Simulation summary

compound & system & method & remark & result \\
\hline
clean TiN(100) & surface Ti atom (bonded to 5 N, and to O of the adsorbate; 0.1 Å above the adsorbate-free surface's top heavy atom) beside intact adsorbed SOCl2, surface coverage 0.86 nm⁻² & PBEsol ΔSCF on r2SCAN+rVV10 geometries & its lab check passed, but had no case like this; partly dissociated, with a bond stretched by over 18%; its calibration, in a metal, may not carry over; at best metastable, as a reacted form is lower & core-level Ti 2p3/2 binding energy (from the Fermi level, calibrated to one measured line) 455.12 eV \\
gaseous In(NH2)(NHtBu)2 & name: amidobis(tert-butylamido)indium & PBE0-D3(BJ)//ωB97X-D3(BJ) & not checked against measurements & vertical ionization energy 7.47 eV; adiabatic ionization energy 7.12 eV; adiabatic electron affinity 0.63 eV; anion vertical detachment energy 1.48 eV \\
HfSiO$_4$ in the amorphous state & reaction Hf-O + HBr → Hf-Br + H-O of one molecule with one Hf-O bond, at one 1.99 Å bond selected for a low transition-state energy, attacked Hf coordinated by 5 O, leaving O by 1 Si and 1 Hf, Hf–O–Si angle 109° & r2SCAN+rVV10 & barely checked against measurements; a learned potential made the glass; probably about 0.2 eV too low, to judge by coupled cluster on molecules; the search is unsure in glasses with a metal; the attacked bond doesn't fully break & transition-state energy (relative to the free gas and the empty glass) -0.22 eV; activation barrier (from the molecule's lowest state beside the bond) 0.30 eV \\
α-cristobalite SiO$_2$(101) with 4.9 single silanols per nm² after addition of 3.7 HCl per nm² & recoil ejection of H from the surface, kick along the outward normal to the H atom and not to its ligands, which has 1 H-Cl bond to the surface or its ligands and lies 0.40 Å below the highest atom, 1.63 nm² cell at 0 K & r2SCAN molecular dynamics & not checked against measurements & threshold recoil energy 5.96 eV; ratio of the threshold recoil energy to the frozen-atom removal energy 1.35 \\
SiO2 on Si0.75Ge0.25(110) strained to Si & O atom (bonded to 1 H at 0.97 Å and 2 Si at 1.74 to 1.87 Å; bonded to the added H; 1.0 Å into the amorphous SiO2 from the interface) at interstitial H (charge +1; 1.2 Å into the amorphous SiO2 from the interface) in a stack & r2SCAN ΔSCF on HSE06 geometries & atoms' shifts narrowly missed their lab check; one small model of the interface & core-level O 1s binding-energy shift (relative to the same atom without the defect) 3.30 eV \\
single N$_2$ molecule in an interstitial position in amorphous 1:3 In-Zn oxide & averaged over void-adjacent sites & r2SCAN + transition-state theory & a learned potential made the glass; not checked against measurements; a lower hop is often missed; one hop doesn't show how mobile it is & log10 of the lowest-barrier hop's rate per second (charge 0, N2 moves to another place, at 100 °C) -6.2; log10 of the lowest-barrier hop's rate per second (charge 0, N2 moves to another place, at 250 °C) -0.7; log10 of the lowest-barrier hop's rate per second (charge 0, N2 moves to another place, at 400 °C) 2.4 \\
phosphosilicate glass (PSG) with P:Si = 1:8 (Si$_{32}$P$_4$O$_{74}$ model) & reaction P-O + HBr → P-Br + H-O of one molecule with one P-O bond, at the saddle point for cleavage of one representative 1.55 Å bond between the attacked P, bound to 4 O, and the leaving O, bridging 1 P and 1 Si at 152° & r2SCAN+rVV10 & the glass is a bond-switching model & Bader charge of the attacked P 3.18 e; Bader charge of the leaving O -1.44 e; Bader charge of the molecule's Br -0.35 e; Bader charge of the transferred H 0.68 e \\
C_P-doped InAlP$_2$ (P-4m2) at 6.25% site fraction, 1.4×10²¹ C/cm³ & neutral dopants arranged periodically in an ordered alloy, fixed undoped r2SCAN cell, without spin-orbit interaction & TASK on r2SCAN geometries & the same calculation in HSE06 missed its lab check & optical effective mass of the holes 0.701 m_e; unscreened plasma energy 1.64 eV \\